DFT results

Within r2SCAN+rVV10 on rescaled rev-vdW-DF2 geometries, Mo(111) covered with a layer of atomic N (9.7 N/nm²) (remark: the same calculation in rev-vdW-DF2 missed its lab check on pure metals; the layer reconstructs the surface, and other reconstructions may be lower) is found to have a mean adsorption energy per N atom (N taken from gaseous NH3 minus 3/2 H2, negative if exothermic) of -0.48 eV.
Within r2SCAN+rVV10 on rescaled rev-vdW-DF2 geometries, the Si-terminated NbSi₂(101̄2) surface covered by a layer of N atoms (4.9 N/nm²) (remark: the same calculation in rev-vdW-DF2 missed its lab check on pure metals) is found to have a mean adsorption energy per N atom (N taken from gaseous NH3 minus 3/2 H2, negative if exothermic) of -0.16 eV.